DFT results

compound  symmetry  case  functional  remark  result
a-InGaO (In:Ga = 1:2)  -  O atom (bonded to 3 Ga; 3.90 Å from the defect) at interstitial H (charge +1; as a hydroxyl; nearest metals Ga at 2.5 Å, Ga at 2.5 Å, Ga at 2.7 Å, Ga at 3.3 Å and Ga at 3.5 Å)  r2SCAN  such values missed their lab check; a learned potential made the glass  ¹⁷O C_Q 4.77 MHz; electric field gradient asymmetry parameter 0.38
elementary step Zn(C2H5)F* + * → ZnF* + C2H5* on Mo(110)  -  -  rev-vdW-DF2  this method puts whole depositions too far uphill  reaction energy E_rxn, non-interacting separate adsorbates -0.89 eV
IGZO  No. 10  Zn_{In} defect, ordered-cation model, ground-state structure for each q  DD-r2SCAN  not checked against measurements  defect relaxation volume in charge state +1 at EF = E_VBM -0.9 Å³; trace of the relaxation volume tensor for q = +1, EF at the CBM 2.8 Å³
(101) surface of α-cristobalite SiO2 with a single-silanol density of 4.9 nm⁻²  -  etch step (*O)3GeF + HF(g) + H2O(g) → (*O)2GeF2 + *OH + H2O(g) (HF breaking the Ge-O back bond, with H2O as the proton's relay; Ge in place of the reacting Si atom), supercell cross-section 1.63 nm²  r2SCAN+rVV10  the saddle covers only a later part of the step; so low a frequency is only rough  lower-bound value of the transition structure's imaginary frequency 81 cm^-1
A-lanthanum oxide  -  P_{i} defect  HSE06  the guest may have taken a host atom's site; this charge state isn't settled  nearest-neighbour distance dNN of P (neighbour: La), charge -3 2.74 Å
individual Cl atom on the (100) surface of Cu  -  -  transition-state theory on PBEsol with r2SCAN+rVV10's prefactor  the same calculation in r2SCAN+rVV10 missed its lab check on barriers  site-to-site jump frequency per path along the easiest direction at 25 °C 7e+09 s⁻¹; site-to-site jump frequency per path along the easiest direction at 100 °C 2e+10 s⁻¹
wurtzite AlN:Mg,Zr (12.5 cation% Mg, 12.5 cation% Zr, dopants filling adjacent basal cation planes sequentially)  -  Al36Mg6Zr6N48 supercell, cell relaxed to zero stress, no domain walls  r2SCAN  not checked against measurements  piezoelectric coefficient e33 1.27 C/m2; piezoelectric coefficient e31 -0.46 C/m2; piezoelectric coefficient e15 -0.46 C/m2; e31,f -0.90 C/m2
Al3 Ir1  No. 194  randomly located iridium vacancy defects (V_Ir), 6.2 defects per 100 lattice sites, i.e. 25% of the Ir sublattice, static lattice, directionally averaged  PBEsol + Kubo-Greenwood  not checked against measurements; the perfect host distorts too; many defects may have changed form on relaxing  ρ0 169 μΩ-cm; ratio of residual resistivity ρ0 to defect content 27 μΩ cm per % of sites
stack of pseudomorphic Si0.75Ge0.25 on Si(001)  -  interface (2)  HISS  the same calculation in HSE06 missed its lab check  valence band offset (VBM of Si0.75Ge0.25 less that of Si) 0.28 eV
amorphous In-Ga-Zn oxide (In:Ga:Zn = 10:1:1)  -  In atom (bonded to 4 O; to 5 O without the defect; 2.62 Å from the defect) at an O vacancy (charge 0; the missing O was bonded to 2 In and 1 Ga; nearest metals Ga at 1.8 Å, In at 2.1 Å, In at 2.6 Å, In at 3.1 Å and In at 3.2 Å)  LAK on r2SCAN geometries  such values missed their lab check, which had only other elements; a learned potential made the glass; it may ionize in a larger cell; the sign means little, as η is near 1  ¹¹⁵In quadrupolar coupling constant C_Q -220 MHz
W (110), bare  -  (diisopropylamino)silane adsorbed on a full inhibitor layer of aniline (bound by aniline → C6H6N* + ½ H2; 2.0 per nm²), simulation cell cross-section 1.48 nm²  transition-state theory on rev-vdW-DF2//r2SCAN+rVV10  not checked against measurements; with estimated vibrations  Arrhenius activation energy of molecular desorption at 250 °C 3.20 eV; log10 of the rate constant for non-dissociative desorption in s⁻¹ at 150 °C -19.4; log10 of the rate constant for non-dissociative desorption in s⁻¹ at 250 °C -12.1; log10 of the rate constant for non-dissociative desorption in s⁻¹ at 350 °C -7.2
H/Si(100)-(2×1) at one H per dimer atom  -  reaction Si-H* + MoCl5 → Si-Cl* + MoHCl4 at a full inhibitor layer of butylphosphonic acid (bound by BuPO3H2 + H* → PC4H10O3* + H2; 5.1 per nm²), less one molecule per cell,, simulation cell cross-section 1.18 nm²  rev-vdW-DF2//r2SCAN+rVV10  not checked against measurements; a structure isn't fully relaxed; from a constrained structure, not a true saddle  transition-state energy relative to the separated reactants 1.74 eV; activation barrier from the adsorbed state 2.37 eV; increase in TS energy caused by the inhibitor, relative to the uninhibited surface, each at its best site 1.80 eV